Computed values

Task: estimate the PET-MAD-S 1.6 (machine-learned potential) result for Vac_Zr^× (site 2 of 3) in NiTi4Zr3Si8 [Pm] (32-atom supercell, referenced to the pure elements).
Answer: defect formation energy 3.71 eV

Q: What does r2SCAN meta-GGA give for In_Ca^× in Al4InAu3Ca2 [P-4m2] (30-atom supercell, referenced to the pure elements)?
A: The defect formation energy is 2.59 eV.

Task: estimate the DFT-LDA result for Mg_Zn^× (site 1 of 2) in Zn3MgSi2O8 [C2] (28-atom supercell, referenced to the pure elements) (remark: doubtful: it includes the strain energy of another functional's geometry).
Answer: defect formation energy -2.73 eV

Q: What does DFT-LDA give for Vac_As^× (site 1 of 2) in In3PAs2 [P63mc] (36-atom supercell, referenced to the pure elements) (remark: doubtful: it includes the strain energy of another functional's geometry)?
A: The defect formation energy is 2.57 eV.

Task: estimate the SOGGA11 result for Vac_Hf^× in GaCo2Hf [Fm-3m] (32-atom supercell, referenced to the pure elements).
Answer: defect formation energy 3.21 eV

Task: estimate the rev-vdW-DF2 result for Se_Pb^× (next to 2 S and 4 Te) in Pb5SSe2Te2 [Immm] (30-atom supercell, referenced to the pure elements) (remark: doubtful: it includes the strain energy of another functional's geometry).
Answer: defect formation energy 1.56 eV

Q: What does DFT-LDA give for Au_i^× in SnAuSb [F-43m] (24-atom supercell, referenced to the pure elements) (remark: doubtful: it includes the strain energy of another functional's geometry)?
A: The defect formation energy is 0.38 eV.

Q: What does PET-MAD-S 1.6 (machine-learned potential) give for Vac_Mg^× in Cu9YMg2 [C2/m] (36-atom supercell, referenced to the pure elements)?
A: The defect formation energy is 2.02 eV.